{"formula": "Sc4InSbN2", "sg": "No. 187", "xc": "r2SCAN meta-GGA", "interband imaginary permittivity ε″ at 0.5 eV": 44, "interband imaginary permittivity ε″ at 0.75 eV": 45, "interband imaginary permittivity ε″ at 1 eV": 52, "interband imaginary permittivity ε″ at 1.25 eV": 27, "interband imaginary permittivity ε″ at 1.5 eV": 19, "interband imaginary permittivity ε″ at 2 eV": 10}
{"formula": "Sm4N2S3", "sg": "No. 12", "xc": "r2SCAN meta-GGA", "nitrogen electric field gradient (Vzz) [×10²¹ V/m²]": -1.82, "N quadrupolar asymmetry parameter ηQ": 0.12, "magnitude of CQ(N) [MHz]": 0.901, "N NQR frequency ν_NQR (highest line) [MHz]": 0.703}
{"formula": "Np2ClF5", "sg": "No. 71", "xc": "r2SCAN meta-GGA", "conduction-band effective mass along a [m_e]": 32}
{"formula": "barium zinc oxide (BaZnO2)", "sg": "No. 62", "xc": "r2SCAN meta-GGA", "elastic stiffness constant C11 [GPa]": 110, "elastic stiffness constant C12 [GPa]": 54.4, "elastic stiffness constant C13 [GPa]": 58.5, "elastic stiffness constant C22 [GPa]": 159, "elastic stiffness constant C23 [GPa]": 57.1, "elastic stiffness constant C33 [GPa]": 110}
{"formula": "La2CuZn", "sg": "No. 123", "xc": "r2SCAN meta-GGA", "E_f [eV per atom]": -0.20}
{"formula": "TiPdPtGa", "sg": "No. 119", "xc": "r2SCAN meta-GGA", "reflectance at 450 nm [%]": 49, "reflectance at 550 nm [%]": 51, "reflectance at 633 nm [%]": 51, "reflectance at 650 nm [%]": 53}
{"formula": "NaIn2GaF6", "sg": "No. 225", "xc": "r2SCAN shifted to the HSE06 gap", "n(0)": 1.82, "high-frequency dielectric constant ε∞": 3.32, "refractive index at a wavelength of 589 nm": 1.89, "Abbe's number": 18, "direct optical absorption onset E_onset at 1 μm⁻¹ [eV]": 4.26, "calculated absorption onset relative to the band gap [eV]": 0.18}
{"formula": "Sr3Zn4Al2", "sg": "No. 12", "xc": "r2SCAN meta-GGA", "Zn–Al nearest-neighbor distance [Å]": 2.60, "Sr–Zn nearest-neighbor distance [Å]": 3.19}
{"formula": "Sn3As", "sg": "Pmm2", "xc": "r2SCAN+rVV10", "Sn-5s N(EF) per eV per Sn atom": 0.066, "Sn-5p N(EF) per eV per Sn atom": 0.32, "As-4s N(EF) per eV per As atom": 0.024, "As-4p N(EF) per eV per As atom": 0.34}
{"formula": "HfBi4", "sg": "P4/mcc", "xc": "r2SCAN+rVV10", "magnitude of CQ(Bi) [MHz]": 781, "Bi NQR frequency ν_NQR (highest line) [MHz]": 128}
{"formula": "La3Pt2Zn9", "sg": "Immm", "xc": "r2SCAN meta-GGA", "interband imaginary permittivity ε″ at 3 eV": 9.9, "interband imaginary permittivity ε″ at 5 eV": 7.8}
{"formula": "YAuGe", "sg": "No. 189", "xc": "r2SCAN meta-GGA", "4p-projected electron count per Ge site in the occupied bands": 3.3, "Ge 4p-band center vs. EF (occupied states) [eV]": -3.09}
{"formula": "LaNiZnAl", "sg": "No. 160", "xc": "r2SCAN meta-GGA", "bandwidth of hyperbolic dispersion [eV]": 0.00, "avg. Im ε_inter for λ from 800 to 2500 nm": 40}
{"formula": "Zr3Ir2In3", "sg": "No. 189", "xc": "r2SCAN meta-GGA", "Zr–Ir nearest-neighbor distance [Å]": 2.79, "Ir–In nearest-neighbor distance [Å]": 2.96}
{"formula": "Ti3PtC", "sg": "No. 63", "xc": "r2SCAN meta-GGA", "reflectance dip wavelength [nm]": 460, "reflectance R(λ_dip) [%]": 43}
{"formula": "Hf2ZrIr", "sg": "No. 123", "xc": "r2SCAN meta-GGA", "Hf–Ir nearest-neighbor distance [Å]": 2.82, "Hf–Zr nearest-neighbor distance [Å]": 3.12}
{"formula": "iron(III) arsenate (FeAsO4)", "sg": "No. 181", "xc": "r2SCAN+U", "mean Fe spin magnetic moment including the spin polarization it induces [μB]": 5}
{"formula": "Ba2PdGa2", "sg": "No. 12", "xc": "r2SCAN meta-GGA", "plasma energy ħω_p [eV]": 2.93, "Fermi velocity vF (rms) [×10⁵ m/s]": 3.69, "ρ·λ [×10⁻¹⁶ Ω m²]": 22.8, "ωp,min [eV]": 1.83, "highest plasma frequency ωp in any direction [eV]": 3.99, "resistivity scaling figure of merit ρλ for the best axis [×10⁻¹⁶ Ω m²]": 12.7}
{"formula": "MnPd7Ge2", "sg": "No. 139", "xc": "r2SCAN meta-GGA", "3d-projected electron count per Mn site in the occupied bands": 5.4, "Mn 3d-band center vs. EF (occupied states) [eV]": -3.04, "4d-projected electron count per Pd site in the occupied bands": 9.3, "Pd 4d-band center vs. EF (occupied states) [eV]": -3.12, "4s-projected electron count per Ge site in the occupied bands": 1.4, "Ge 4s-band center vs. EF (occupied states) [eV]": -9.53}
{"formula": "Y6Se3S2", "sg": "No. 166", "xc": "r2SCAN+rVV10", "elastic stiffness constant C11 [GPa]": 138, "elastic stiffness constant C12 [GPa]": 36.4, "elastic stiffness constant C13 [GPa]": 65.9, "elastic stiffness constant C33 [GPa]": 121, "elastic stiffness constant C44 [GPa]": 52.3, "elastic stiffness constant C14 [GPa]": -26.1}
{"formula": "CaCo(SeO4)2", "sg": "No. 148", "xc": "HSE06 hybrid DFT", "maximum absolute local magnetic moment on Co (atomic-sphere integration) [μB]": 2.66}
{"formula": "TiPt12Sn3", "sg": "No. 123", "xc": "r2SCAN meta-GGA", "free-carrier plasma energy without interband screening [eV]": 2.06, "lowest principal unscreened plasma frequency [eV]": 1.85, "lowest volume plasmon energy Ep [eV]": 22.87, "αs (opaque sample) [%]": 41, "visible light transmission (VLT) through a 10 nm film [%]": 11, "bandwidth of hyperbolic dispersion [eV]": 0.00}
{"formula": "PbGe2Cl6", "sg": "No. 15", "xc": "r2SCAN+rVV10", "average volume of lead atoms by Bader partitioning [Å³]": 26.8, "average volume of germanium atoms by Bader partitioning [Å³]": 18.3, "average volume of chlorine atoms by Bader partitioning [Å³]": 30.0}
{"formula": "Zr6Rh5Ir", "sg": "Immm", "xc": "r2SCAN meta-GGA", "Zr–Rh nearest-neighbor distance [Å]": 2.73, "Zr–Ir nearest-neighbor distance [Å]": 2.81}